Computed values

Crystal	System	Theory	Remark	Result
aluminium nitride	missing N atom neighboring Ge substituting for Al, charge +1, spin 1/2, about Cs symmetry, nucleus: Al with 4 N at 1.88 to 1.90 Å, 6.17 Å from the atom with the most spin, mean of 2 alike	DFT-HSE06	-	aluminum-27 nuclear quadrupole coupling eQV_zz/h 1.54 MHz; asymmetry of the EFG tensor 0.78; local spin population from Voronoi analysis 0.005 electrons; atomic s spin population ρs (PAW sphere) 0.002 electrons; PAW-sphere p spin population of the atom 0.003 electrons; d-orbital spin population in the atom's PAW sphere 0.001 electrons
α-aluminium oxide	Na substituting for Al, charge +1, spin 3/2, about C3 symmetry, nucleus: Al with 6 O at 1.83 to 2.00 Å, 1.86 Å from the atom with the most spin, mean of 3 alike	PBEsol on HSE06 geometries	the ground state is unsure; the sign means little, as η is near 1	aluminum-27 nuclear quadrupole coupling eQV_zz/h -2.13 MHz